First-principles data

Ti₃Nb₂Mo₂ (No. 12) by MACE-MPA-0 (machine-learned potential) -> bulk elastic modulus 147 GPa
Ir₃Ni₅ (No. 65) by TM -> theoretical electronic band gap 0.00 eV
PuSn₃ (No. 221) by MACE-MPA-0 (machine-learned potential) (remark: not the ground state) -> isotropic aggregate VP 3.495 km/s, transverse elastic wave velocity in the polycrystal 1.814 km/s, Debye temperature from elastic wave velocities 205.2 K
NiIn₂O₄ (No. 74) by HSE -> highest spin moment of any atom 1.717 Bohr magnetons
TaS₂ (No. 166), +3.6% axial strain in the [112̄0] direction by rev-vdW-DF2 -> average DOS within approximately ±0.2 eV of the Fermi level 0.544 states/eV per atom, strain energy Es 11.06 meV per atom, axial stress under uniaxial loading (tensile positive) 5.035 GPa
C₁₆H₄Br₄N₄ (No. 2) by HSEsol (remark: doubtful) -> effective mass of electrons 3.53 m0
C₆FCl₂N₃O₆ (No. 5), at p = 1.5 GPa by r2SCAN+D3(BJ)-ATM -> effective mass of electrons 3.21 m0
YbCo2Ga2 (I4/mmm), -2% biaxial strain in the (001) plane by r²SCAN -> volume 15.6 Å³/atom
TaW3Te8 (P-6m2) by vdW-DF-C09 (remark: doubtful) -> average DOS within approximately ±0.4 eV of the Fermi level 0.259 states/eV per atom
Pb₂AlNbO₆ (No. 225) by MS2 -> formation enthalpy -2.26 eV/atom
FeVO₄ (No. 12) by GGA-PBEsol (remark: not the ground state; doubtful) -> G_VRH 54.53 GPa, modulus of elasticity (Hill average) 142.9 GPa, Hill-averaged Poisson ratio 0.310, isotropic aggregate VP 6.832 km/s, transverse elastic wave velocity in the polycrystal 3.582 km/s, Debye temperature from elastic wave velocities 534.4 K
FeTi₂BiO₆ (No. 107), cell parameters taken from ScTi₂BiO₆ by r²SCAN -> mean nearest-neighbour (NN) spacing 1.934 angstrom, mean Fe-site bond distance (CN = 5) 2.091 angstrom
Xe (No. 194), (0001) plane strained biaxially by -3.6% by r2SCAN+D3(BJ) -> strain energy Es 4.503 meV per atom, mean in-plane normal stress in the tension-positive convention -0.374 GPa
ordered Al₀.₆₂₅Ga₀.₃₇₅N (No. 21), +1.5% axial strain in the [100] direction by GGA-PBEsol -> volume 8.8 Å³/atom
HfGaIr₂ (No. 225) by r2SCAN+rVV10 -> volume 15.6 Å³/atom
Hg7S2Te5 (R3m), at 1.5 GPa by r²SCAN -> volume change -3.164 %